Calculated properties

Au5Ag (R32, rhombohedral) by PBEsol -> ρ_0 × λ (∥ c) 9.465 10⁻¹⁶ Ω m²
hcp rhenium, under 10 GPa by PBEsol -> ρ_0 × λ (∥ c) 4.397 10⁻¹⁶ Ω m²
ReC2 (P63/mmc, hexagonal) by PBEsol -> ρ_0 × λ (∥ c) 6.560 10⁻¹⁶ Ω m²
NbSiAs (P4/nmm, tetragonal), (001) plane strained biaxially by +2%, remaining dimensions unchanged by PBEsol -> ρ_0 × λ (∥ c) 59.71 10⁻¹⁶ Ω m², E(ε) − E(0) 15.28 meV per atom, average in-plane stress (σ_xx + σ_yy)/2 (tensile > 0) 7.259 GPa
TiRuPtSi2 (I-4m2, tetragonal), constrained to the ZrRuPtSi2 lattice by PBEsol -> ρ_0 × λ (∥ c) 9.070 10⁻¹⁶ Ω m²
Ta2NbN3 (P-62m, hexagonal) by PBEsol -> ρ_0 × λ (∥ c) 32.79 10⁻¹⁶ Ω m²
L12 TiPd3 (Pm-3m, cubic), uniaxially strained by +0.8% along [001] by r²SCAN -> ρ_0 × λ (∥ c) 30.82 10⁻¹⁶ Ω m², E(ε) − E(0) 0.485 meV per atom, uniaxial normal stress (compression negative) 1.383 GPa
hcp Cd (P63/mmc) by r²SCAN -> ρ_0 × λ (∥ c) 12.05 10⁻¹⁶ Ω m²
Li3Ga2 (R-3m, rhombohedral) by PBE -> ρ_0 × λ (∥ c) 17.86 10⁻¹⁶ Ω m²
IrCuAl4 (I422, tetragonal) by r²SCAN -> ρ_0 × λ (∥ c) 16.25 10⁻¹⁶ Ω m²
titanium monoaluminide (TiAl) (P-6m2, hexagonal), (3,3) superlattice by r²SCAN -> ρ_0 × λ (∥ c) 16.50 10⁻¹⁶ Ω m²
TiZr2N3 (I4/mmm, tetragonal), constrained to the HfZr2N3 lattice by r²SCAN -> ρ_0 × λ (∥ c) 19.87 10⁻¹⁶ Ω m²
delta-Al3Ni2 (P-3m1, trigonal) by PBEsol -> ρ_0 × λ (∥ c) 18.82 10⁻¹⁶ Ω m²
beryllium (Be) (P63/mmc, hexagonal) by r²SCAN -> ρ_0 × λ (∥ c) 23.33 10⁻¹⁶ Ω m²
dimagnesium germanide (Mg2Ge) (I4/mcm, tetragonal) by PBEsol -> ρ_0 × λ (∥ c) 7.074 10⁻¹⁶ Ω m²
yttrium nickel borocarbide (YNi2B2C) (I4/mmm, tetragonal), biaxially strained by -2% in the (001) plane by r²SCAN -> ρ_0 × λ (∥ c) 9.094 10⁻¹⁶ Ω m², E(ε) − E(0) 8.928 meV per atom, average in-plane stress (σ_xx + σ_yy)/2 (tensile > 0) -7.365 GPa
LaRhSi3 (I4mm, tetragonal) by r²SCAN -> ρ_0 × λ (∥ c) 18.42 10⁻¹⁶ Ω m²
elemental silver (Ag) (Fm-3m, cubic), biaxially strained by +0.75% in the (001) plane by WC -> ρ_0 × λ (∥ c) 8.372 10⁻¹⁶ Ω m²
Al3N2Sb (P3m1, trigonal) by PBEsol -> ρ_0 × λ (∥ c) 143.2 10⁻¹⁶ Ω m²
TiTa2C3 (P-3m1) by PBEsol -> ρ_0 × λ (∥ c) 8.542 10⁻¹⁶ Ω m²
hexagonal tungsten monocarbide by PBEsol -> ρ_0 × λ (∥ c) 27.74 10⁻¹⁶ Ω m²
hexagonal rhenium diboride (P63/mmc, hexagonal), uniaxially strained by -0.5% along [0001] by PBEsol -> ρ_0 × λ (∥ c) 6.285 10⁻¹⁶ Ω m², E(ε) − E(0) 0.752 meV per atom, uniaxial normal stress (compression negative) -5.283 GPa
B2 CoAl (Pm-3m), -1.6% biaxial strain in the (001) plane by PBEsol (remark: doubtful) -> ρ_0 × λ (∥ c) 10.80 10⁻¹⁶ Ω m²
rutile ruthenium oxide, +1% strain along the [001] axis, no transverse cell relaxation by PBEsol -> ρ_0 × λ (∥ c) 11.44 10⁻¹⁶ Ω m², E(ε) − E(0) 1.806 meV per atom, uniaxial normal stress (compression negative) 5.686 GPa